Within r²SCAN, a Zn atom (bonded to 4 O; 2.92 Å from the defect) at an O vacancy holding two H (charge 0; as two H on metals; the missing O was bonded to 2 Ga and 1 Zn; nearest metals Ga at 1.8 Å, Zn at 1.9 Å, Ga at 2.2 Å, Zn at 3.2 Å and Ga at 3.2 Å) in amorphous Ga-Zn-O with Ga:Zn = 1:1 (remark: such values missed their lab check; a learned potential made the glass) is found to have a quadrupole coupling C_Q of ⁶⁷Zn of -27.8 MHz and a field-gradient asymmetry η of 0.58.

Within HSE06 on r2SCAN geometries, a Zn atom (bonded to 4 O; 2.58 Å from the defect) at interstitial H (charge +1; as a hydroxyl; nearest metals Ga at 2.4 Å, Zn at 2.6 Å, In at 2.6 Å, Ga at 3.1 Å and Ga at 3.5 Å) in a-InGaZnO (In:Ga:Zn = 1:1:4) (remark: such values missed their lab check; a learned potential made the glass) is found to have a quadrupole coupling C_Q of ⁶⁷Zn of -22.9 MHz.

Within r²SCAN, a Zn atom (bonded to 4 O at 1.89 to 2.05 Å) (the lower in coupling of 2 such) in amorphous Ga-Zn-O with Ga:Zn = 1:2 (melt-quench model no. 1, without defects) (remark: such values missed their lab check; a learned potential made the glass) is found to have a quadrupole coupling C_Q of ⁶⁷Zn of 25.4 MHz and a field-gradient asymmetry η of 0.44.

A Zn atom (bonded to 4 O at 1.94 to 2.06 Å) in a-InGaZnO (In:Ga:Zn = 5:1:3) (melt-quench model no. 4, without defects) was studied in r²SCAN (remark: such values missed their lab check; a learned potential made the glass), where its quadrupole coupling C_Q of ⁶⁷Zn equals 21.5 MHz and its field-gradient asymmetry η equals 0.14.

Within HSE06 on r2SCAN geometries, a Zn atom (bonded to 4 O at 1.96 to 2.06 Å) in InGaZnO4 (amorphous, low density, 5.53 g/cm³) (melt-quench model no. 4, without defects) (remark: such values missed their lab check; a learned potential made the glass) is found to have a quadrupole coupling C_Q of ⁶⁷Zn of 29.7 MHz.

Within r²SCAN, a Zn atom (bonded to 4 O; to 3 O without the defect; 3.42 Å from the defect) at an O vacancy (charge +2; the missing O was bonded to 1 Ga and 3 Zn; nearest metals Ga at 2.1 Å, Zn at 2.4 Å, Zn at 2.4 Å, Zn at 2.6 Å and Zn at 2.9 Å) in amorphous In-Ga-Zn oxide (In:Ga:Zn = 1:3:6) (remark: such values missed their lab check; a learned potential made the glass; includes a lasting rearrangement of the glass) is found to have a quadrupole coupling C_Q of ⁶⁷Zn of 33.5 MHz and a field-gradient asymmetry η of 0.82.

A Zn atom (bonded to 6 O at 2.00 to 2.49 Å) in a-InGaZnO (In:Ga:Zn = 2:1:2) (melt-quench model no. 3, without defects) was studied in HSE06 on r2SCAN geometries (remark: such values missed their lab check; a learned potential made the glass), where its quadrupole coupling C_Q of ⁶⁷Zn equals 13.9 MHz.

Within r²SCAN, a Zn atom (bonded to 4 O at 1.93 to 2.00 Å) in a-InGaZnO (In:Ga:Zn = 5:1:6) (melt-quench model no. 3, without defects) (remark: such values missed their lab check; a learned potential made the glass) is found to have a quadrupole coupling C_Q of ⁶⁷Zn of 22.3 MHz and a field-gradient asymmetry η of 0.43.

Within r²SCAN, a Zn atom (bonded to 4 O at 1.95 to 2.02 Å) in a-InGaZnO (In:Ga:Zn = 1:3:2) (melt-quench model no. 5, without defects) (remark: such values missed their lab check; a learned potential made the glass) is found to have a quadrupole coupling C_Q of ⁶⁷Zn of 24.5 MHz and a field-gradient asymmetry η of 0.44.

Within LAK on r2SCAN geometries, a Zn atom (bonded to 5 O; 2.88 Å from the defect) at an O vacancy holding one H (charge -1; as H on metal; the missing O was bonded to 2 Ga and 1 Zn; nearest metals Ga at 1.3 Å, Ga at 2.0 Å, Zn at 2.1 Å, Ga at 3.1 Å and Ga at 3.3 Å) in amorphous Ga-Zn-O with Ga:Zn = 2:1 (remark: such values missed their lab check; a learned potential made the glass; metals trap two of the electrons, and in HSE06 such forms are almost never as stable as charge +1) is found to have a quadrupole coupling C_Q of ⁶⁷Zn of -15.6 MHz.

Within r²SCAN, a Zn atom (bonded to 4 O; 3.85 Å from the defect) at an O vacancy holding two H (charge 0; as two H on metals; the missing O was bonded to 1 In and 3 Zn; nearest metals Zn at 1.9 Å, Zn at 2.1 Å, Zn at 2.2 Å, In at 2.3 Å and Zn at 3.0 Å) in amorphous In-Zn oxide (In:Zn = 1:3) (remark: such values missed their lab check; a learned potential made the glass) is found to have a quadrupole coupling C_Q of ⁶⁷Zn of 24.9 MHz and a field-gradient asymmetry η of 0.49.

A Zn atom (bonded to 4 O; 3.28 Å from the defect) at an O vacancy (charge 0; the missing O was bonded to 2 In and 2 Zn; nearest metals Zn at 1.7 Å, In at 2.2 Å, In at 2.6 Å, Zn at 3.0 Å and Ga at 3.1 Å) in a-InGaZnO (In:Ga:Zn = 1:1:2) was studied in LAK on r2SCAN geometries (remark: such values missed their lab check; a learned potential made the glass), where its quadrupole coupling C_Q of ⁶⁷Zn equals -14.3 MHz.

Within HSE06 on r2SCAN geometries, a Zn atom (neighbours O at 1.96, 2.02 and 2.15 Å; H at 1.62 Å; nearest metal Zn at 2.81 Å; 1.62 Å from the defect) at interstitial H (charge -1; as H on metal; nearest metals Zn at 1.6 Å, Zn at 1.7 Å, Zn at 2.2 Å, Zn at 2.8 Å and Zn at 3.2 Å) in amorphous Ga-Zn-O with Ga:Zn = 1:5 (remark: such values missed their lab check; a learned potential made the glass; usually not the lowest form at this charge; includes a lasting rearrangement of the glass) is found to have a quadrupole coupling C_Q of ⁶⁷Zn of -21.1 MHz and a field-gradient asymmetry η of 0.65.

A Zn atom (bonded to 4 O; 3.55 Å from the defect) at interstitial H (charge +1; as a hydroxyl; nearest metals Zn at 2.4 Å, In at 2.5 Å, Zn at 2.6 Å, In at 2.6 Å and In at 2.7 Å) in amorphous In-Zn-O with In:Zn = 1:1 was studied in HSE06 on r2SCAN geometries (remark: such values missed their lab check; a learned potential made the glass), where its quadrupole coupling C_Q of ⁶⁷Zn equals -15.1 MHz.

A Zn atom (neighbours O at 2.04, 2.07, 2.23, 2.29 and 2.39 Å; H at 1.71 Å; nearest metal Zn at 2.74 Å; 1.71 Å from the defect) at an O vacancy holding two H (charge 0; as two H on metals; the missing O was bonded to 2 In and 2 Zn; nearest metals Zn at 1.9 Å, In at 2.1 Å, In at 2.2 Å, Zn at 3.0 Å and Zn at 3.3 Å) in amorphous In-Zn-O with In:Zn = 1:2 was studied in HSE06 on r2SCAN geometries (remark: such values missed their lab check; a learned potential made the glass), where its quadrupole coupling C_Q of ⁶⁷Zn equals -17.0 MHz and its field-gradient asymmetry η equals 0.78.

Within r²SCAN, a Zn atom (bonded to 6 O at 1.98 to 2.34 Å) in a-InGaZnO (In:Ga:Zn = 3:1:2) (melt-quench model no. 5, without defects) (remark: such values missed their lab check; a learned potential made the glass) is found to have a quadrupole coupling C_Q of ⁶⁷Zn of 14.7 MHz and a field-gradient asymmetry η of 0.79.